First-principles data

HSE gives V4C3O in Cmmm a calculated electronic band gap of 0.0 eV.

HSE predicts that InSn in P4/mmm (at a pressure of 1 GPa) (remark: without LO-TO splitting) has a highest phonon wavenumber at q = 0 (without LO–TO splitting) of 86 cm-1.

DFT-LDA gives SnSb2S2Te2 in R3m a volume of 27 Å3/atom.

PET-OMat-S+D3(BJ) (machine-learned potential) gives SrCdAsI in R-3m (+2% biaxial strain in the (0001) plane) a volume of 33 Å3/atom.

HSE gives Ca2Rh in I4/mmm a DOS within ~0.2 eV of EF of 0.404 states/eV per atom and an average vF of 7.567 10⁵ m/s.

GGA-PBEsol gives MoNi2 in Cmcm (at the lattice parameters of MoRh2) a frequency of the lowest Γ-point optical mode (negative values denote imaginary frequencies) of 76.41 cm-1.

SOGGA predicts that Mo3In in P4/mmm (remark: without LO-TO splitting) has a highest phonon wavenumber at q = 0 (without LO–TO splitting) of 274 cm-1.

GGA-PBEsol gives Sc2MoGa5 in I4mm a calculated electronic band gap of 0.0 eV.

HSE predicts that La4Pt4Bi3Sb in Imm2 has a volume of 26 Å3/atom.

GGA-PBEsol gives MgZn2O3 in I-4m2 (-0.75% isotropic strain within the (110) plane) a frequency of the lowest Γ-point optical mode (negative values denote imaginary frequencies) of 115.2 cm-1, a κl,avg (300 K) of 31.45 W/mK, a basal-plane (⊥ c) lattice thermal conductivity at room temperature of 34.76 W/mK and an isotropic average of the lattice thermal conductivity tensor at room temperature in the absence of isotopic disorder of 33.96 W/mK.

HSE predicts that β-krypton difluoride has a calculated min. direct gap of 5.059 eV.

DFT-LDA predicts that PdZn2 in Fm-3m has a DOS within ~0.2 eV of EF of 0.311 states/eV per atom and an average vF of 10.79 10⁵ m/s.

GGA-PBEsol predicts that Ba2SrCaO8 in Immm has a ΔEf of -1.9 eV atom⁻¹.

MS-B86bl gives BaCa2LaAu in P4/mmm a calculated electronic band gap of 0.0 eV.

r2SCAN+rVV10 predicts that HfZrAl in P63/mmc has a ΔEf of -0.3 eV atom⁻¹.

r²SCAN gives LiYC in F-43m a κl,avg (300 K) of 32.40 W/mK and an isotropic average of the lattice thermal conductivity tensor at room temperature in the absence of isotopic disorder of 32.90 W/mK.